Simulation summary

* Al₂SeS [P2/m]: DFT (PBEsol) density ρ 2.795 g cm⁻³, average nearest-neighbor distance 2.346 Å, unit-cell parameter a 5.599 Å, cell parameter along the b axis 3.702 Å, unit cell dimension c 9.460 Å, lattice parameter β (conventional cell) 91.38 °
* SnPb₃SeTe₂S [Pmm2]: PET-OMAD-S (machine-learned potential) volume 29.8 Å³/atom
* Mg₂PbCuO₄ [Pmm2]: hybrid DFT (HSE06) magnetization M 0.12 μB per atom
* PdNi₂Co₄Fe [Pm]: DFT (r2SCAN) volume 11.5 Å³/atom
* Ga₅NAs₄ [Imm2]: GFN1-xTB (tight binding) bulk elastic modulus 61 GPa
* AlVIr₂ [Fm3̄m]: DFT (PBEsol) density ρ 14.04 g cm⁻³, average nearest-neighbor distance 2.609 Å, unit-cell parameter a 6.025 Å, average of the 8 shortest interatomic distances from the Ir site 2.609 Å
* Al₄RhLa₂Ge₂ [I4/mmm]: DFT (PBEsol) volume 20.4 Å³/atom
* KLuTe4 [P4/nbm]: DFT (r2SCAN) minimum optical phonon frequency ω_min at the Γ point (imaginary modes negative) 44.50 1/cm